Crystal & Symmetry & Theory & V/N [Å³ per atom] \\
\hline
Co3Fe & Cmmm & MACE-MPA-0 (machine-learned potential) & 11.2 \\